Simulation summary

(100) surface of β-ZrF4, ligand transfer F* + GeCl4 → Cl* + GeFCl3, which hands Cl to a top Zr atom (originally bonded to 6 F), 1.54 nm² surface cell by RPBE//r2SCAN+rVV10 (remark: not checked against measurements) → pre-reaction adsorption energy, negative for a bound state 0.65 eV, energy change of reaction, separated reactants to products after desorption 0.48 eV, ΔE from separated reactants to adsorbed products, prior to desorption 1.17 eV, desorption energy of the volatile product -0.69 eV
4H-SiC (space group P63mc), B on Si's site next to interstitial C, 4H polytype, charge -1, Cs symmetry, atom: the defect's C, with 1 B and 2 C as neighbours by r²SCAN → Einstein wavenumber ν̃_E in the stiffest direction with the remaining atoms held fixed 1003 1/cm, Einstein-oscillator wavenumber ν̃_E for one atom vibrating along its second-stiffest axis in an otherwise rigid lattice 655 1/cm, lowest vibrational wavenumber from the single-atom partial Hessian (all other atoms frozen) 572 1/cm
gas-phase reaction GeMe3(OMe) → GeMe2(OMe) + Me by ωB97M-V//PBE0-D3(BJ) → enthalpy of bond dissociation at 298 K 334.2 kJ mol⁻¹, ΔG (298 K, 1 bar) 284 kJ mol⁻¹, ΔG (500 K, 1 bar) 250 kJ mol⁻¹, ΔG (700 K, 1 bar) 216 kJ mol⁻¹
clean Ru(10-10) surface after uptake of 6.5 O atoms/nm², 0.92 nm² surface cell by r2SCAN+rVV10 (remark: from a provisional projection; r2SCAN+rVV10's magnetism here may be an artefact) → mean O-Ru ICOHP for added oxygen bonded to 3 Ru -3.38 eV, mean ICOBI per O–Ru bond, added O with 3 Ru neighbours 0.47
aqueous cleavage of the Sc-N bond of Sc(OH)2(H2O)-NHSc(OH)2(H2O) (a cluster model of ScN) by H2O2 (keeping its O-O bond), microsolvated by 3 extra waters, 1 mol/L etchant, metal binds the entering ligand first by LC-ωPBE-D3(BJ)/SMD//B3LYP-D4 (remark: this method missed its lab check; the metal has fewer neighbors than in many solids, so may react far more easily than its film; the metal may hold too few waters; ωB97M-V's barriers on metals are below measured ones; forms with a further bridge, which can be much lower, were left out) → Gibbs free energy of activation ΔG‡ at 25 °C for the greatest climb from the reactants or any previously reached minimum 58.1 kJ mol⁻¹, log10 of the Eyring rate constant per bond (s⁻¹) at 25 °C and 1 M etchant 2.6
amorphous InGaZnO4 with 6.9 OH groups/nm², O atom (bonded to O, and to O of the surface) of intact adsorbed O3, surface concentration Γ = 0.86 nm⁻² by HSE06 ΔSCF on r2SCAN+rVV10 geometries (remark: not checked against measurements; one small patch, and a learned potential made the glass; the surface is metastable, as it has a lower form; a bond of the surface opens; less sure, as electrons probably drifted into a level that the hole pulls down) → ΔEB(O 1s) relative to O-bound O in O3 gas -2.30 eV
incoming C atom adsorbed on Ir(111) with 3.9 CO per nm² already on the surface, surface cell area 1.03 nm² by rev-vdW-DF2 → net Bader charge of the adsorbate -0.47 e, adsorbate-induced work function change 0.03 eV, highest harmonic wavenumber of the adsorbate 587 1/cm
the aqueous cleavage of the Si-N bond of Si(NH2)3-NH2 (a cluster model of silicon nitride) by OH⁻ with N(CH3)4⁺, 3 further explicit waters, etchant at 1 mol/L, its parts already together, associative path by ωB97M-V/SMD//B3LYP-D4 (remark: this method missed its lab check; ωB97M-V's Si-N barriers are far below those from measured etch rates) → gas-phase electronic contribution to ΔG‡ at 25 °C -21.0 kJ mol⁻¹, continuum solvation correction ΔΔG_solv to the free-energy barrier at 25 °C 26.4 kJ mol⁻¹, zero-point energy contribution to the Gibbs free energy of activation at 25 °C 9.5 kJ mol⁻¹, thermal enthalpy term in the activation free energy at 25 °C -1.0 kJ mol⁻¹, −TΔ‡S (25 °C) 51.9 kJ mol⁻¹
bare Mo(110), ordered monolayer of the amine C12H27N (R-NH2 → RNH2*, R = dodecyl), 3.58 molecules per nm², 1 per cell by BEEF-vdW on rev-vdW-DF2 geometries (remark: this kind of calculation missed its lab check; such changes were mostly too negative) → work function shift relative to the uncoated surface -2.28 eV
amorphous InGaZnO_x (In/Ga/Zn molar ratio 1/1/2), O atom (bonded to 1 In, 1 Ga and 2 Zn at 1.93 to 2.15 Å), non-defective cell, melt-quench realization 6 by LAK on r2SCAN geometries (remark: such values missed their lab check; a learned potential made the glass) → nuclear quadrupole coupling constant C_Q of ¹⁷O -2.27 MHz
N-terminated rock-salt TaN(111) / L12 Al3Sc(111) junction, bottom-to-top order, 13:4 surface-cell match, maximum strain 1.6%, 14° twist between close-packed rows of successive crystals by r²SCAN (remark: this method missed its lab check; an idealized interface; a lower structure may exist) → work of adhesion of Al3Sc on TaN 1.70 J/m^2
gas-phase dissociative ionization e⁻ + GeCl3(NEtMe) → GeCl3⁺ + NEtMe + 2 e⁻ by PBE0-D3(BJ)//ωB97X-D3(BJ) (remark: not checked against measurements) → thermodynamic threshold (T = 0 K) 11.42 eV